Relaxed structures from a DFT study of interstitial Fe at the 30° Shockley partial in Ge (Fd-3m)

They can include metastable forms and reference structures, such as a clean host or a free molecule. Learned potentials proposed many of the starting structures, and made any amorphous part.

The defect in the dipole's cell (FeGe576, net moment 2 μB), relaxed in r2SCAN:
577
Lattice="21.4749 -19.7064 0.976 20.3655 19.7064 -0.8394 0 0 16.0607" pbc="T T T"
Ge 12.509 9.424 -0.333
Ge 28.77 10.247 -0.278
Ge 17.221 6.144 -0.16
Ge 26.493 6.96 -0.181
Ge 26.469 9.41 -0.193
Ge 14.846 10.244 -0.218
Ge 14.869 12.719 -0.201
Ge 17.276 3.685 -0.089
Ge 24.243 3.681 -0.07
Ge 24.187 6.136 -0.129
Ge 19.543 6.956 -0.13
Ge 19.522 9.416 -0.148
Ge 21.842 10.232 -0.143
Ge 21.85 12.691 -0.115
Ge 17.213 13.518 -0.128
Ge 24.165 13.511 -0.142
Ge 17.275 15.98 -0.052
Ge 24.204 15.969 -0.076
Ge 21.94 2.858 -0.045
Ge 19.616 16.807 -0.026
Ge 19.749 -0.417 0.092
Ge 15.197 0.403 0.079
Ge 22.051 0.402 0.069
Ge 17.584 -3.694 0.226
Ge 19.888 -2.873 0.199
Ge 12.933 -0.432 0.158
Ge 12.967 -2.904 0.292
Ge 26.875 -2.872 0.283
Ge 29.323 -6.955 0.436
Ge 10.744 -6.306 0.464
Ge 31.658 -6.096 0.538
Ge 10.738 -3.899 0.463
Ge 31.657 -3.604 0.484
Ge 8.407 -7.027 0.586
Ge 6.14 -2.896 0.703
Ge 34.027 -2.822 0.87
Ge 6.207 -0.411 0.876
Ge 3.953 0.428 0.973
Ge 41.293 -0.427 1.104
Ge 39.004 0.413 1.16
Ge 4.231 2.886 1.204
Ge 34.288 -0.371 1.327
Ge 6.6 3.687 1.284
Ge 6.646 6.154 1.373
Ge 34.555 3.752 1.489
Ge 34.579 6.194 1.543
Ge 8.994 6.938 1.586
Ge 11.343 10.268 1.648
Ge 32.24 3.005 1.714
Ge 29.938 7.041 1.706
Ge 29.932 9.471 1.715
Ge 9.599 -0.655 1.797
Ge 11.432 2.809 1.758
Ge 13.752 3.67 1.837
Ge 13.709 6.136 1.751
Ge 27.657 6.158 1.822
Ge 16.037 6.96 1.83
Ge 16.024 9.425 1.804
Ge 25.31 10.226 1.824
Ge 25.31 12.677 1.847
Ge 18.454 2.862 1.945
Ge 25.408 2.867 1.945
Ge 27.701 3.702 1.877
Ge 20.709 6.136 1.888
Ge 23.022 6.953 1.878
Ge 22.998 9.409 1.862
Ge 18.355 10.236 1.855
Ge 18.371 12.698 1.883
Ge 20.698 13.516 1.901
Ge 30.084 -0.392 2.042
Ge 20.767 3.678 1.951
Ge 20.752 15.975 1.974
Ge 23.075 16.804 1.955
Ge 16.285 -0.421 2.139
Ge 23.221 -0.421 2.088
Ge 11.748 0.381 2.139
Ge 18.585 0.407 2.098
Ge 25.508 0.41 2.065
Ge 18.761 -16.822 2.194
Ge 21.083 -15.989 2.171
Ge 21.061 -3.694 2.219
Ge 16.419 -2.877 2.232
Ge 23.372 -2.875 2.227
Ge 21.135 -13.53 2.251
Ge 16.519 -12.694 2.309
Ge 23.461 -12.711 2.268
Ge 16.521 -10.243 2.337
Ge 23.477 -10.249 2.302
Ge 18.832 -9.424 2.298
Ge 18.808 -6.969 2.287
Ge 25.794 -6.971 2.332
Ge 21.12 -6.151 2.277
Ge 14.127 -3.712 2.297
Ge 28.078 -3.683 2.333
Ge 25.806 -9.435 2.351
Ge 14.17 -6.167 2.353
Ge 28.122 -6.149 2.414
Ge 9.58 -3.012 2.437
Ge 30.398 -2.82 2.414
Ge 32.247 0.641 2.363
Ge 30.49 -10.282 2.518
Ge 11.892 -9.46 2.464
Ge 11.879 -7.022 2.486
Ge 32.839 -6.952 2.579
Ge 7.252 -6.218 2.613
Ge 7.274 -3.78 2.656
Ge 35.187 -6.159 2.778
Ge 7.577 0.373 2.805
Ge 35.232 -3.69 2.857
Ge 37.606 -2.897 2.941
Ge 2.84 -0.429 2.97
Ge 0.56 0.416 3.027
Ge 37.905 -0.44 3.167
Ge 35.647 0.393 3.266
Ge 7.798 2.821 3.275
Ge 35.695 2.877 3.448
Ge 10.173 6.078 3.63
Ge 33.426 7.006 3.57
Ge 10.169 3.582 3.691
Ge 31.098 3.882 3.7
Ge 31.087 6.29 3.705
Ge 12.508 6.936 3.731
Ge 12.511 9.421 3.684
Ge 28.777 10.254 3.748
Ge 26.496 6.97 3.835
Ge 26.471 9.421 3.824
Ge 14.849 10.238 3.8
Ge 14.872 12.709 3.822
Ge 14.947 2.854 3.89
Ge 28.866 2.89 3.88
Ge 17.268 3.679 3.93
Ge 24.244 3.685 3.947
Ge 17.213 6.141 3.858
Ge 24.191 6.141 3.887
Ge 19.537 6.955 3.887
Ge 19.52 9.416 3.867
Ge 21.841 10.233 3.873
Ge 21.855 12.693 3.899
Ge 17.212 13.515 3.894
Ge 24.174 13.513 3.873
Ge 24.223 15.972 3.936
Ge 28.91 0.418 4.027
Ge 21.942 2.862 3.971
Ge 17.27 15.976 3.974
Ge 19.608 16.805 3.996
Ge 19.777 -0.416 4.103
Ge 26.64 -0.413 4.102
Ge 15.075 0.401 4.129
Ge 22.068 0.406 4.087
Ge 22.221 -16.819 4.171
Ge 17.629 -15.983 4.224
Ge 24.559 -15.988 4.196
Ge 17.59 -3.698 4.241
Ge 19.891 -2.872 4.215
Ge 12.767 -0.456 4.238
Ge 17.668 -13.526 4.297
Ge 24.618 -13.526 4.279
Ge 19.983 -12.705 4.268
Ge 26.957 -12.715 4.346
Ge 19.991 -10.246 4.302
Ge 22.31 -9.428 4.306
Ge 15.341 -6.976 4.348
Ge 22.289 -6.969 4.293
Ge 17.646 -6.153 4.295
Ge 24.611 -6.155 4.323
Ge 24.556 -3.697 4.257
Ge 12.97 -2.904 4.314
Ge 26.871 -2.863 4.3
Ge 13.065 -10.269 4.438
Ge 26.983 -10.246 4.372
Ge 15.363 -9.426 4.355
Ge 29.331 -6.949 4.448
Ge 29.322 -9.433 4.495
Ge 10.697 -6.173 4.49
Ge 31.669 -6.093 4.545
Ge 10.681 -3.71 4.496
Ge 31.683 -3.598 4.485
Ge 8.399 -7.01 4.61
Ge 6.184 -2.929 4.711
Ge 6.4 -0.461 4.826
Ge 34.076 -2.853 4.867
Ge 4.098 0.406 4.941
Ge 32.305 0.641 4.933
Ge 34.453 -0.418 5.236
Ge 41.254 -0.43 5.157
Ge 38.979 0.414 5.224
Ge 4.253 2.875 5.209
Ge 6.613 3.678 5.28
Ge 6.654 6.148 5.378
Ge 34.585 3.772 5.476
Ge 32.288 2.992 5.605
Ge 34.59 6.209 5.552
Ge 8.999 6.938 5.595
Ge 29.945 7.026 5.745
Ge 29.937 9.459 5.742
Ge 11.342 10.27 5.661
Ge 11.401 2.791 5.789
Ge 13.697 6.124 5.772
Ge 27.656 6.158 5.837
Ge 16.029 6.951 5.849
Ge 16.021 9.418 5.823
Ge 25.308 10.224 5.843
Ge 13.734 3.651 5.859
Ge 27.7 3.704 5.882
Ge 20.711 6.138 5.903
Ge 23.023 6.954 5.894
Ge 22.997 9.408 5.878
Ge 18.353 10.23 5.872
Ge 18.374 12.693 5.899
Ge 25.303 12.673 5.871
Ge 20.701 13.514 5.915
Ge 30.269 -0.36 5.955
Ge 18.458 2.864 5.959
Ge 25.408 2.867 5.961
Ge 20.769 3.681 5.966
Ge 20.758 15.975 5.986
Ge 23.084 16.806 5.964
Ge 16.321 -0.422 6.111
Ge 23.217 -0.419 6.119
Ge 18.609 0.409 6.09
Ge 25.505 0.411 6.099
Ge 18.758 -16.818 6.214
Ge 21.08 -15.984 6.193
Ge 21.062 -3.693 6.236
Ge 16.423 -2.879 6.24
Ge 23.372 -2.874 6.244
Ge 21.133 -13.525 6.27
Ge 16.529 -12.687 6.319
Ge 23.459 -12.702 6.286
Ge 23.48 -10.241 6.318
Ge 18.835 -9.421 6.315
Ge 18.808 -6.966 6.306
Ge 25.804 -6.96 6.345
Ge 21.12 -6.149 6.294
Ge 14.132 -3.716 6.319
Ge 28.103 -3.66 6.341
Ge 11.574 0.355 6.262
Ge 16.524 -10.237 6.352
Ge 11.894 -9.466 6.449
Ge 25.81 -9.426 6.367
Ge 11.883 -7.029 6.448
Ge 14.175 -6.17 6.36
Ge 28.136 -6.133 6.424
Ge 30.437 -2.799 6.412
Ge 30.491 -10.282 6.531
Ge 32.835 -6.95 6.596
Ge 7.244 -6.223 6.645
Ge 9.547 -3.001 6.587
Ge 7.251 -3.787 6.711
Ge 35.184 -6.168 6.798
Ge 35.231 -3.702 6.884
Ge 2.901 -0.426 6.936
Ge 7.393 0.412 6.928
Ge 37.591 -2.891 6.963
Ge 0.614 0.415 7.008
Ge 37.793 -0.423 7.206
Ge 9.529 -0.649 7.261
Ge 35.512 0.441 7.294
Ge 7.762 2.845 7.308
Ge 35.666 2.909 7.466
Ge 10.163 6.084 7.649
Ge 33.429 7.01 7.583
Ge 10.151 3.59 7.713
Ge 31.154 3.724 7.679
Ge 31.13 6.175 7.699
Ge 12.501 6.939 7.748
Ge 12.508 9.424 7.699
Ge 26.47 9.409 7.84
Ge 14.848 10.238 7.818
Ge 28.774 10.24 7.765
Ge 14.871 12.709 7.841
Ge 14.96 2.852 7.903
Ge 28.873 2.893 7.879
Ge 17.274 3.686 7.944
Ge 17.219 6.145 7.874
Ge 24.188 6.137 7.904
Ge 19.541 6.957 7.903
Ge 26.494 6.96 7.852
Ge 19.521 9.416 7.885
Ge 21.841 10.233 7.89
Ge 21.848 12.692 7.918
Ge 17.213 13.516 7.906
Ge 24.164 13.512 7.891
Ge 29.06 0.443 7.968
Ge 21.941 2.859 7.987
Ge 24.243 3.682 7.962
Ge 17.273 15.979 7.986
Ge 24.203 15.969 7.957
Ge 19.615 16.807 8.008
Ge 19.752 -0.416 8.131
Ge 26.757 -0.407 8.074
Ge 15.194 0.403 8.113
Ge 22.055 0.403 8.114
Ge 22.232 -16.818 8.181
Ge 17.619 -15.985 8.242
Ge 24.569 -15.99 8.201
Ge 19.888 -2.872 8.232
Ge 12.931 -0.432 8.191
Ge 17.662 -13.526 8.314
Ge 24.623 -13.528 8.287
Ge 19.979 -12.705 8.286
Ge 19.993 -10.245 8.318
Ge 22.312 -9.426 8.322
Ge 22.297 -6.966 8.307
Ge 17.638 -6.151 8.312
Ge 24.619 -6.149 8.335
Ge 17.585 -3.694 8.258
Ge 24.569 -3.689 8.268
Ge 12.967 -2.904 8.323
Ge 26.89 -2.861 8.309
Ge 26.963 -12.723 8.355
Ge 26.985 -10.251 8.385
Ge 15.359 -9.431 8.371
Ge 15.332 -6.979 8.366
Ge 13.049 -10.249 8.453
Ge 29.322 -9.433 8.508
Ge 29.328 -6.949 8.462
Ge 10.745 -6.307 8.496
Ge 10.738 -3.899 8.494
Ge 31.673 -3.593 8.503
Ge 8.409 -7.032 8.624
Ge 31.663 -6.09 8.563
Ge 6.138 -2.894 8.736
Ge 34.058 -2.849 8.881
Ge 6.205 -0.409 8.909
Ge 3.951 0.429 9.006
Ge 41.291 -0.426 9.142
Ge 39.003 0.411 9.206
Ge 4.23 2.886 9.236
Ge 34.35 -0.409 9.263
Ge 6.599 3.687 9.315
Ge 6.644 6.154 9.403
Ge 34.562 3.763 9.513
Ge 34.583 6.201 9.569
Ge 8.993 6.94 9.616
Ge 32.272 2.951 9.687
Ge 29.97 6.981 9.733
Ge 29.947 9.427 9.744
Ge 11.34 10.272 9.677
Ge 9.598 -0.655 9.828
Ge 11.431 2.809 9.789
Ge 13.707 6.137 9.783
Ge 27.668 6.15 9.848
Ge 16.023 9.425 9.841
Ge 13.75 3.67 9.869
Ge 27.713 3.697 9.897
Ge 20.71 6.136 9.92
Ge 16.035 6.96 9.864
Ge 23.023 6.953 9.91
Ge 22.999 9.408 9.894
Ge 18.353 10.236 9.888
Ge 25.311 10.224 9.856
Ge 18.369 12.698 9.917
Ge 25.31 12.675 9.879
Ge 20.696 13.516 9.934
Ge 30.185 -0.384 10.019
Ge 18.455 2.862 9.976
Ge 25.421 2.862 9.969
Ge 20.768 3.678 9.982
Ge 20.75 15.975 10.008
Ge 23.073 16.805 9.988
Ge 23.272 -0.417 10.115
Ge 18.584 0.406 10.131
Ge 25.582 0.407 10.084
Ge 18.758 -16.82 10.226
Ge 21.081 -15.989 10.204
Ge 21.069 -3.69 10.248
Ge 16.284 -0.422 10.172
Ge 11.745 0.382 10.17
Ge 32.38 0.599 10.248
Ge 21.134 -13.53 10.283
Ge 16.524 -12.691 10.339
Ge 23.46 -12.71 10.299
Ge 23.478 -10.248 10.332
Ge 18.834 -9.422 10.328
Ge 18.812 -6.966 10.316
Ge 21.125 -6.148 10.306
Ge 14.126 -3.715 10.328
Ge 16.419 -2.879 10.263
Ge 23.383 -2.873 10.255
Ge 16.523 -10.241 10.367
Ge 25.807 -9.433 10.38
Ge 25.798 -6.969 10.36
Ge 14.17 -6.17 10.383
Ge 28.126 -6.146 10.441
Ge 28.093 -3.68 10.356
Ge 30.413 -2.818 10.44
Ge 30.488 -10.28 10.547
Ge 11.895 -9.468 10.494
Ge 11.879 -7.028 10.516
Ge 9.579 -3.012 10.468
Ge 32.832 -6.946 10.612
Ge 7.252 -6.218 10.646
Ge 7.274 -3.779 10.688
Ge 35.18 -6.157 10.814
Ge 7.577 0.375 10.835
Ge 35.222 -3.688 10.899
Ge 37.595 -2.893 10.976
Ge 2.838 -0.428 11.004
Ge 0.557 0.415 11.062
Ge 37.87 -0.434 11.209
Ge 35.601 0.402 11.269
Ge 7.798 2.823 11.305
Ge 35.675 2.883 11.478
Ge 33.431 6.995 11.604
Ge 10.169 3.584 11.721
Ge 31.131 3.779 11.714
Ge 10.172 6.08 11.66
Ge 31.115 6.215 11.748
Ge 12.509 9.425 11.715
Ge 12.506 6.939 11.762
Ge 14.844 10.245 11.835
Ge 28.785 10.237 11.768
Ge 14.946 2.853 11.92
Ge 28.866 2.892 11.909
Ge 17.213 6.14 11.889
Ge 24.197 6.136 11.915
Ge 19.537 6.954 11.917
Ge 26.505 6.962 11.863
Ge 19.52 9.415 11.898
Ge 26.476 9.414 11.852
Ge 21.841 10.233 11.903
Ge 14.864 12.719 11.86
Ge 21.855 12.693 11.929
Ge 17.207 13.517 11.926
Ge 24.175 13.513 11.902
Ge 29.025 0.434 12.037
Ge 21.95 2.86 11.998
Ge 17.268 3.678 11.961
Ge 24.254 3.68 11.972
Ge 17.262 15.978 12.006
Ge 24.223 15.972 11.966
Ge 19.601 16.806 12.027
Ge 19.792 -0.416 12.127
Ge 26.725 -0.416 12.136
Ge 22.091 0.404 12.105
Ge 22.217 -16.819 12.203
Ge 24.556 -15.989 12.227
Ge 19.895 -2.873 12.243
Ge 15.072 0.4 12.159
Ge 17.616 -15.987 12.256
Ge 17.664 -13.528 12.33
Ge 24.616 -13.528 12.309
Ge 19.979 -12.706 12.3
Ge 19.991 -10.245 12.332
Ge 22.311 -9.428 12.336
Ge 22.293 -6.967 12.323
Ge 17.647 -6.155 12.325
Ge 17.592 -3.699 12.27
Ge 24.566 -3.692 12.285
Ge 12.969 -2.905 12.344
Ge 26.889 -2.871 12.33
Ge 12.765 -0.457 12.268
Ge 26.955 -12.718 12.376
Ge 26.98 -10.249 12.403
Ge 15.363 -9.432 12.386
Ge 15.342 -6.98 12.378
Ge 24.616 -6.153 12.352
Ge 13.063 -10.277 12.469
Ge 29.318 -9.436 12.525
Ge 29.322 -6.954 12.479
Ge 10.698 -6.177 12.519
Ge 10.681 -3.713 12.526
Ge 31.665 -3.6 12.523
Ge 8.403 -7.023 12.634
Ge 31.654 -6.092 12.579
Fe 32.002 0.638 12.648
Ge 6.183 -2.926 12.74
Ge 34.035 -2.816 12.884
Ge 6.401 -0.46 12.856
Ge 4.1 0.407 12.971
Ge 41.242 -0.429 13.191
Ge 34.21 -0.344 13.171
Ge 4.253 2.876 13.239
Ge 38.961 0.411 13.258
Ge 6.614 3.679 13.31
Ge 6.654 6.149 13.408
Ge 34.559 3.756 13.52
Ge 34.584 6.196 13.59
Ge 8.999 6.939 13.626
Ge 32.274 2.922 13.714
Ge 11.341 10.275 13.692
Ge 11.401 2.791 13.818
Ge 13.697 6.124 13.802
Ge 29.956 7.006 13.77
Ge 29.94 9.444 13.765
Ge 13.734 3.652 13.888
Ge 27.706 3.697 13.922
Ge 20.712 6.136 13.931
Ge 27.661 6.151 13.868
Ge 16.028 6.951 13.879
Ge 23.026 6.951 13.92
Ge 16.021 9.419 13.852
Ge 22.998 9.406 13.906
Ge 18.353 10.231 13.901
Ge 25.31 10.221 13.87
Ge 18.374 12.694 13.927
Ge 25.305 12.671 13.898
Ge 20.701 13.515 13.944
Ge 18.461 2.862 13.987
Ge 25.413 2.863 13.992
Ge 20.772 3.679 13.992
Ge 20.758 15.975 14.014
Ge 23.084 16.807 13.993
Ge 16.323 -0.423 14.136
Ge 23.235 -0.421 14.139
Ge 30.206 -0.392 14.108
Ge 18.612 0.407 14.111
Ge 25.533 0.406 14.118
Ge 18.747 -16.821 14.246
Ge 21.071 -15.988 14.224
Ge 21.129 -13.529 14.3
Ge 23.454 -12.707 14.317
Ge 23.474 -10.247 14.348
Ge 18.833 -9.423 14.346
Ge 18.808 -6.968 14.336
Ge 21.121 -6.15 14.324
Ge 14.132 -3.717 14.348
Ge 21.064 -3.693 14.265
Ge 16.424 -2.88 14.269
Ge 23.376 -2.876 14.271
Ge 11.573 0.356 14.292
Ge 16.523 -12.693 14.354
Ge 16.522 -10.242 14.385
Ge 25.803 -9.435 14.398
Ge 25.794 -6.972 14.377
Ge 14.175 -6.172 14.39
Ge 28.085 -3.69 14.378
Ge 11.894 -9.47 14.48
Ge 11.883 -7.032 14.478
Ge 28.122 -6.154 14.459
Ge 30.405 -2.831 14.464
Ge 30.49 -10.28 14.562
Ge 32.829 -6.944 14.626
Ge 9.547 -3.002 14.616
Ge 7.245 -6.225 14.666
Ge 7.252 -3.788 14.736
Ge 35.169 -6.133 14.828
Ge 35.205 -3.652 14.911
Ge 37.581 -2.884 14.993
Ge 2.902 -0.426 14.964
Ge 0.616 0.415 15.034
Ge 7.395 0.413 14.957
Ge 32.387 0.654 14.951
Ge 37.758 -0.418 15.235
Ge 9.53 -0.649 15.291
Ge 35.433 0.412 15.308
Ge 7.763 2.846 15.338
Ge 35.648 2.883 15.506
Ge 33.424 7.012 15.62
Ge 10.152 3.59 15.743
Ge 31.133 3.778 15.741
Ge 10.164 6.085 15.679
Ge 31.112 6.218 15.767
Ge 12.502 6.94 15.777
Ge 14.961 2.852 15.932
Ge 28.867 2.89 15.93
Ge 26.687 -0.419 16.147
Ge 28.965 0.429 16.052
Ge 22.231 -16.819 16.209
Ge 24.569 -15.991 16.23
Ge 17.603 -15.994 16.276
Ge 17.657 -13.534 16.347
Ge 24.622 -13.53 16.317
Ge 19.974 -12.71 16.317
Ge 19.989 -10.25 16.349
Ge 22.29 -6.971 16.339
Ge 17.638 -6.151 16.342
Ge 24.556 -3.697 16.302
Ge 26.963 -12.725 16.386
Ge 26.983 -10.254 16.416
Ge 15.359 -9.429 16.402
Ge 22.308 -9.431 16.353
Ge 15.332 -6.978 16.396
Ge 24.612 -6.157 16.368
Ge 13.049 -10.248 16.486
Ge 29.32 -9.438 16.541
